## BaSnO$_3$/LaSc$_{0.25}$Y$_{0.75}$O$_3$ interface, strained to BaSnO$_3$ (001)
a dielectric-dependent hybrid with spin–orbit coupling results
valence band lineup (BaSnO$_3$ measured from LaSc$_{0.25}$Y$_{0.75}$O$_3$): -0.444 eV
theoretical band gap E$_g$ of BaSnO$_3$: 3.03 eV
theoretical band gap E$_g$ of LaSc$_{0.25}$Y$_{0.75}$O$_3$: 6.69 eV

## LiH(100)/Ba$_2$ZrO$_4$(001) interface, coincidence cell 2
r2SCAN+rVV10 with HSE06 band edges results
valence band lineup (LiH measured from Ba$_2$ZrO$_4$): 0.782 eV
conduction band lineup (LiH measured from Ba$_2$ZrO$_4$): 0.136 eV

## CdTe(110) contacted by Er(0001)
r2SCAN+rVV10 with HSE06 band edges results
remark: this method failed a lab check: a barrier's change between two metals on one substrate; 4f levels left out
n-type Schottky barrier: 0.0433 eV
p-type Schottky barrier: 1.25 eV

## Sb$_2$Te$_3$(0001) grown on MgO(100)
r2SCAN+rVV10 results
work of separation per unit area: 0.324 J m-2
minimum distance across the interface d$_{min}$: 3.41 Å
interface dipole (ID): 0.0757 eV

## PdTe$_2$(0001) grown on BaZnO$_2$(10-10)
r2SCAN+rVV10 results
minimum distance across the interface d$_{min}$: 2.05 Å
interface dipole (ID): 1.95 eV

## RbHoS$_2$(11-20) grown on GeSe(100)
r2SCAN+rVV10 results
work of separation per unit area: 0.495 J m-2
minimum distance across the interface d$_{min}$: 2.39 Å
interface dipole (ID): -1.20 eV

## R-3 ZnPtF6(01-12) on P63mc ZnO(10-10)
r2SCAN+rVV10 with HSE06 band edges results
valence band lineup (ZnPtF$_6$ measured from ZnO): -1.21 eV
conduction band lineup (ZnPtF$_6$ measured from ZnO): 0.538 eV

## Nb$_5$Sn in #12
r²SCAN results
average volume per atom: 19 Å3/atom